Ca2RuO4 (P2_1/c) by r2SCAN => net spin moment 0.29 μB per atom
Nb3Ge2 (P4/mbm) by r2SCAN+rVV10 => net spin moment 0.00 μB per atom
Nb5Ge4 (Pnma) by PBEsol => net spin moment 0.00 μB per atom
YMg30NiO32 (P4/mmm) by r2SCAN+U (remark: the magnetic order is undecided) => net spin moment 0.02 μB per atom